Calculated properties

With PET-OMat-S (machine-learned potential), we obtain for the (101) surface of Ta2Si (I4/mcm) (7.8 Å film) a surface energy of 2.52 J/m2.

Calculations on rock-salt rubidium chloride(001) surface (Fm-3m) (19.6 Å film) with GGA-PBE (remark: doubtful: it includes the strain energy of another functional's geometry) yield a surface energy of 0.09 J/m2.

Calculations on the (001) surface of Cs2CdF4 (I4/mmm) (14.9 Å film) with PW91 (remark: doubtful: it includes the strain energy of another functional's geometry) yield a surface energy of 0.11 J/m2.

With MACE-MPA-0 (machine-learned potential), we obtain for ordered Hf0.5Ti0.5N(11-20) surface (P-6m2) (6.1 Å film) a surface energy of 2.33 J/m2.

Calculations on the (001) surface of TiNiSi (P4/nmm) (6.2 Å film) with GGA-PBEsol (remark: doubtful: it includes the strain energy of another functional's geometry) yield a surface energy of 1.94 J/m2.

Calculations on the (0001) surface of Mg3Au (P63/mmc) (4.3 Å film) with PET-MAD-S 1.6 (machine-learned potential) yield a surface energy of 0.91 J/m2.

Calculations on β-iron monoboride(001) surface (Pnma) (8.0 Å film) with DFT-LDA (remark: doubtful: it includes the strain energy of another functional's geometry) yield a surface energy of 3.76 J/m2.

Calculations on TaNb2CN2(110) surface (I4mm) (8.8 Å film) with r²SCAN yield a surface energy of 1.35 J/m2.

With BLYP+U, we obtain for body-centered tetragonal zinc oxide(110) surface (13.7 Å film) (remark: doubtful: it includes the strain energy of another functional's geometry) a surface energy of 0.87 J/m2.

With GGA-PBE, we obtain for the (0001) facet of boron subphosphide (B6P) (R-3m) (7.9 Å film) a surface energy of 2.80 J/m2.

Calculations on the (111) surface of Co (Fm-3m) (12.0 Å film) with MEAM (force field) yield a surface energy of 1.92 J/m2. As measured, Co (Fm-3m) has a mean surface energy of 2.282 J/m² (high temperature, near melting point).

With WC, we obtain for the (110) surface of Ru2GaAl (P4/mmm) (4.2 Å film) (remark: doubtful: it includes the strain energy of another functional's geometry) a surface energy of 2.31 J/m2.

Calculations on WGeSi(010) surface (Cmcm) (4.0 Å film) with GGA-PBE yield a surface energy of 1.52 J/m2.

Calculations on ordered PtGe0.5Si0.5(100) surface (Pmn21) (3.7 Å film) with PET-OMat-S (machine-learned potential) yield a surface energy of 0.83 J/m2.

Calculations on NiCoMoSi6(100) surface (I4mm) (7.3 Å film) with MACE-MPA-0 (machine-learned potential) yield a surface energy of 1.42 J/m2.

Calculations on the (11-20) facet of cadmium silicon arsenide (CdSiAs2) (R3m) (8.2 Å film) with PBE+D3(BJ) yield a surface energy of 0.40 J/m2.

With GGA-PBEsol, we obtain for In2CuPS2(100) surface (I-4m2) (4.0 Å film) a surface energy of 0.46 J/m2.

Calculations on Zr2HfN3(100) surface (C2/m) (6.9 Å film) with PET-MAD-S 1.6 (machine-learned potential) yield a surface energy of 1.45 J/m2.

With GGA-PBE, we obtain for the (100) surface of YNbO4 (P21) (15.3 Å film) (remark: doubtful: it includes the strain energy of another functional's geometry) a surface energy of 0.92 J/m2.

With DFT-LDA, we obtain for AlInNSb(11-20) surface (P3m1) (7.8 Å film) (remark: doubtful: it includes the strain energy of another functional's geometry) a surface energy of 0.31 J/m2.

With MACE-MPA-0 (machine-learned potential), we obtain for MnFe2(001) surface (I4/mmm) (5.3 Å film) a surface energy of 2.81 J/m2.

Calculations on rutile vanadium dioxide(100) surface (11.3 Å film) with revPBE (remark: doubtful: it includes the strain energy of another functional's geometry) yield a surface energy of 0.39 J/m2.

With PET-MAD-S 1.6 (machine-learned potential), we obtain for AlIn4PAs4(11-20) surface (R3m) (8.6 Å film) a surface energy of 0.62 J/m2.

Calculations on NbSi3C4(11-20) surface (R3m) (6.3 Å film) with PET-MAD-S 1.6 (machine-learned potential) yield a surface energy of 2.46 J/m2.